First-principles data

Crystal & Space group & Case & Theory & Remark & Result \\
\hline
gas-phase reaction SiH2Me2 → SiMe2 + H2 & - & - & PBE0-D3(BJ) & - & magnitude of the transition state's imaginary frequency 978 cm-1; shortest Si-H distance in the transition state (breaking bond) 1.544 Å; longest Si-H distance in the transition state (breaking bond) 1.693 Å; H-H distance in the transition state (forming bond) 1.049 Å \\
low-density a-InGaZnO$_{4}$ model with ρ = 4.75 g·cm⁻³ & - & O atom (bonded to 1 In and 2 Ga at 1.87 to 2.29 Å), melt-quench model no. 7, without defects & r2SCAN & such values missed their lab check; a learned potential made the glass & quadrupole coupling C_Q of ¹⁷O 5.33 MHz; field-gradient asymmetry η 0.55 \\
AlN (wurtzite), Ga content 16.7% and Y content 16.7% of cation sites & - & no applied stress, one SQS realization with cell contents Al$_{32}$Ga$_{8}$Y$_{8}$N$_{48}$ & HSE06 & the same calculation in r2SCAN+rVV10 missed its lab check & electromechanical coupling kt² 8.9 % \\
the aqueous cleavage of the Ge-Ge bond of GeH2(GeH3)-GeH3 (a cluster model of germanium) by water (helped by NH3) & - & 3 further explicit waters, etchant at 1 mol/L, direct path with no adduct & PBE0-D3(BJ)/SMD//B3LYP-D4 & this method missed its lab check & Gibbs energy of the reactant complex relative to the separated reactants (25 °C) 26.9 kJ/mol; Gibbs energy of the intermediate relative to the separated reactants (with the bond broken and a new group on the center, 25 °C) 113.6 kJ/mol; Gibbs energy of the second transition state relative to the separated reactants (H transfer, 25 °C) 133.0 kJ/mol; Gibbs energy of the product complex relative to the separated reactants (25 °C) 50.2 kJ/mol \\
gas-phase dissociation TiCpBr⁺ → TiCp⁺ + Br & - & - & ωB97M-V//ωB97X-D3(BJ) & not checked against measurements & dissociation energy at 0 K 3.40 eV \\
reaction Ta((CH3)3CN)(N(CH3)2)2(NH2)* + H* → Ta((CH3)3CN)(N(CH3)2)(NH2)* + HN(CH3)2* on N-terminated ε-TaN(10-11) & - & - & harmonic transition-state theory on optB88-vdW//rev-vdW-DF2 & the same calculation in rev-vdW-DF2 missed its lab check on barriers & log10 of the backward rate constant in s⁻¹ (300 °C, per site at unit coverages) -4.9 \\
vacuum-separated Hf$_{0.5}$Zr$_{0.5}$O$_{2}$ (112) slab containing 4 cation planes and constructed from the tetragonal structure (space group P42/nmc) & - & indices based on a 3.6 × 3.6 × 5.2 Å unit cell, layered Hf/Zr ordering, bare surfaces & r2SCAN+rVV10 & not checked against measurements; the film left that phase as it relaxed, and what it became depends on the search & mean cation Bader charge in cation layer 1 (counted from the surface, mean of both faces) 2.60 e; mean cation Bader charge in cation layer 2 (counted from the surface, mean of both faces) 2.62 e \\
Ru(cymene)(chd) adsorbed on Ru(0001) precovered with 10.1 H per nm² & - & 1.59 nm² cell, chd: 1,3-cyclohexadiene, cymene: p-cymene & rev-vdW-DF2 & the search may have missed a lower arrangement of the layer & net Bader charge on the adsorbate 0.00 e; work function change on adsorption -1.36 eV; highest harmonic wavenumber of the adsorbate 3087 cm-1 \\
NiAl & Pm-3m, #221 & free-standing (110) slab, 0.2 nm thick,, 1-atomic-layer slab, [001] transport direction, 300 K & RPBE on rescaled r2SCAN geometries & not checked against measurements & ballistic conductance per width 2.29 G₀/nm; ballistic conductance per cross-sectional area 0.861 ×10¹⁵ S/m²; ratio to the bulk's ballistic conductance per area 0.892; ratio to the bulk's conductivity (at the same constant relaxation time) 0.482 \\
ZB InP & - & phosphorus self-interstitial, most stable geometry for each charge state & r2SCAN & - & lowest principal value of the elastic dipole (positive if it expands the crystal) (charge -1, Fermi level at the valence band top) 6.9 eV; middle principal value of the elastic dipole (positive if it expands the crystal) (charge -1, Fermi level at the valence band top) 10.1 eV; highest principal value of the elastic dipole (positive if it expands the crystal) (charge -1, Fermi level at the valence band top) 13.4 eV \\
combined attack of HF(aq) and H$_{3}$O⁺(aq) that cleaves the Si–N bond in silicon nitride modeled as the cluster Si(NHSiH$_{3}$)$_{2}$F-NHSiH$_{3}$ & - & with 3 extra water molecules treated explicitly, 1 mol L⁻¹ preassembled etchant, via an associative pathway & ωB97M-V/C-PCM//B3LYP-D4 & this method missed its lab check; in ωB97M-V/SMD it lies below a neighboring minimum, so is no barrier from that side & Gibbs energy of the fourth transition state relative to the separated reactants (H transfer, 25 °C) -42.5 kJ/mol \\
initially bare α-quartz SiO2(0001), closed by siloxane bridges, after adsorbing 2.8 HBr per nm² & - & 1.44 nm² cell & r2SCAN+rVV10 & a rebuilt layer, which a real surface needn't reach; from a provisional projection & mean H-O ICOHP (added H bonded to 1 O) -9.52 eV; mean H-O bond order ICOBI (added H bonded to 1 O) 0.73 \\
the second intermediate in the aqueous cleavage of the Si-H bond of SiH(SiH3)2-H (a cluster model of silicon) by OH⁻ & - & 4 further explicit waters, etchant at 1 mol/L, associative path; at this point: with the bond broken and a new group on the center & ωB97M-V/SMD//B3LYP-D4 & - & intrinsic atomic orbital charge on the central Si 0.69 e; intrinsic atomic orbital charge on the leaving H -0.49 e; Si-O Wiberg bond order (new bond) 0.77 \\
polar orthorhombic ZrO$_{2}$ (space group 29) with cation-site B at 6.25% and compensating O vacancies on 1.56% of the O sublattice & - & σ = 0, Zr$_{30}$B$_{2}$O$_{63}$ SQS (one configuration), homogeneous P reversal through P4_2/nmc & r2SCAN+rVV10 & not checked against measurements; the tetragonal structure is distorted & energy of the reversed state relative to the start, with the dopants left in place 8.0 meV per formula unit; spontaneous polarization (half the charge switched along c) 45.6 μC/cm² \\
clean (111) surface of Cu & - & reaction W(CO)6 → W(CO)5* + CO* (dissociative adsorption), 0.88 nm² supercell & transition-state theory on RPBE//r2SCAN+rVV10 & r2SCAN+rVV10 missed its lab check on barriers; a barrierless path may exist & log10 of the rate of crossing the barrier in s⁻¹ (from the gas at 1 Torr, per free site, 100 °C) -27.2; log10 of the rate of crossing the barrier in s⁻¹ (from the gas at 1 Torr, per free site, 200 °C) -21.5; log10 of the rate of crossing the barrier in s⁻¹ (from the gas at 1 Torr, per free site, 300 °C) -17.7; log10 of the rate of crossing the barrier in s⁻¹ (from the gas at 1 Torr, per free site, 400 °C) -15.0 \\
7.6×10²⁰ cm⁻³ Sb-doped SiC (polytype 3C, F-43m, Si-site dopant fraction 1.56%) & - & periodically doped with neutral impurities, r2SCAN cell parameters from before doping, excluding SOC & LAK on r2SCAN geometries & not checked against measurements & Fermi level above the conduction band edge (undoped host with as many electrons in jellium) 0.411 eV \\